| Compound | Space group | Case | experiment | Method | Remark | Result |
|---|---|---|---|---|---|---|
| chalcopyrite CuBSe2 | - | - | - | HSE06 | - | theoretical electronic band gap 2.38 eV |
| RbReO4(012) surface | Pnma, #62 | - | - | r2SCAN+rVV10 | - | γ_surf 0.30 J/m2 |
| Na2Sn(OH)6 | R-3 | - | - | r2SCAN+rVV10 | - | V/N 9.2 Å³/atom |
| ZnBe3Te4 | P3m1 | interstitial H | - | the study of a defect (r2SCAN+rVV10, against HSE06's band edges) | - | mid-gap defect formation energy in the most favourable chemical-potential limit 1.32 eV |
| M-fergusonite PrNbO4 | - | - | - | r2SCAN | - | V/N 13.7 Å³/atom |
| GaGeO2(AsO4) | C2, #5 | - | - | r2SCAN | - | ε∞ (r2SCAN) 2.85 |
| Ba3PtZrSe3S3 | Cc | - | - | HSE06 | - | theoretical Eg^dir 2.43 eV |
| ZrSnGe | Cmcm, #63 | - | - | r2SCAN | - | ρ 7.45 g cm⁻³; energy of cohesion 4.68 eV per atom; total density of states (TDOS) at EF 0.305 per eV per atom |
| Ta2Nb4SbS7 | Pm, #6 | - | - | r2SCAN | - | shear modulus G 36 GPa; elastic modulus (E) 94 GPa |
| BaLa7As6TeS | Pmmm | - | - | r2SCAN+rVV10 | - | ρ 5.88 g cm⁻³; energy relative to competing phases 55 meV atom⁻¹; energy of cohesion 5.40 eV per atom; total density of states (TDOS) at EF 0.18 per eV per atom |
| rhombohedral Bi2Te3 | - | - | density = 7.856 g/cm³ | r2SCAN+D4 | - | ρ 7.50 g cm⁻³; energy relative to competing phases -64 meV atom⁻¹ |
| β-MgMoO4 | C2/m, #12 | element: O, temperature: 1200, vacancies: 2 | - | PET-MAD corrected by r2SCAN+U, by classical dynamics | - | base-10 logarithm of the oxygen tracer diffusivity D* (or its upper bound) at 1200 K and 2% vacancies on the O sublattice, by MD using a DFT-corrected machine-learning potential -8.15 cm²/s; Ea for O diffusion (2% O-site vacancies, DFT-corrected MLIP-MD) 1.09 eV |
| MoTeSe | P-6m2, #187 | - | - | HSE06 | - | theoretical Eg^dir 0.79 eV; theoretical fundamental gap including spin–orbit effects 0.60 eV |
| Ca2Ag17 | R-3m, #166 | - | - | RPBE | relaxed again to a volume 8% larger than its try's | ΔE_ads(CO) at the RPBE level -0.32 eV |
| Ca8Ta16O31 | Pm, #6 | - | - | r2SCAN | - | energy relative to competing phases 62 meV atom⁻¹ |
| V2W2O11 | Pbam | - | - | r2SCAN | - | theoretical Eg^dir 2.32 eV |
| NbNi2Si2 | I4/mmm | - | - | r2SCAN | - | V/N 12.8 Å³/atom |
| GdAlO3 perovskite | Pnma | (100) surface | - | r2SCAN | - | γ_surf 1.75 J/m2 |
| BeB2 | Cmcm, #63 | - | BeB2 (P6/mmm): bulk modulus = 163 GPa (ceramic, contains a small amount of Be2B, sample density 2.25 g/cm3) | r2SCAN | - | compression modulus 176 GPa |
| Cs2NdTbTe4 | P2/m, #10 | - | - | the study of doping limits (r2SCAN, against HSE06's band edges) | - | p-type doping limit relative to the valence band maximum -0.47 eV; n-type Fermi-level limit below EC -0.96 eV |
| CuBe5O6 | P42/mmc | - | - | r2SCAN+U | - | V/N 7.4 Å³/atom |
| LaAsS | Pnma, #62 | - | - | r2SCAN+rVV10 | - | energy relative to competing phases -100 meV atom⁻¹ |
| ScZr2Ir3SnTe2 | Cm | - | - | r2SCAN+rVV10 | - | total magnetic moment per atom 0.00 Bohr magnetons per atom |
| Co8Ga7Ge5 | P3m1, #156 | - | - | r2SCAN | - | compression modulus 140 GPa |
| PbTiO4 | Cmm2, #35 | - | - | r2SCAN+rVV10 | - | V/N 12.2 Å³/atom |
| Hf6O11(CO3) | P-1, #2 | - | - | HSE06 | - | theoretical electronic band gap 5.86 eV |
| Hf12TlPbGe4C6 | P3, #143 | - | - | r2SCAN | - | shear modulus G 91 GPa; elastic modulus (E) 227 GPa |
| La7Ni8ScO16(O2)8 | P1, #1 | - | - | r2SCAN+U | - | ρ 5.46 g cm⁻³ |
| Cu5SbSiS7 | P1, #1 | - | - | r2SCAN | - | shear modulus G 30 GPa; elastic modulus (E) 80 GPa |
| Cs3Pa3As2P4 | P-3m1, #164 | - | - | r2SCAN | - | total magnetic moment per atom 0.00 Bohr magnetons per atom |
| As4S3 | P2_13, #198 | - | - | HSE06 | - | theoretical Eg^dir 2.96 eV; theoretical fundamental gap including spin–orbit effects 2.85 eV |
| Ba4TiTe2O12 | R-3m | - | - | r2SCAN | - | V/N 15.9 Å³/atom |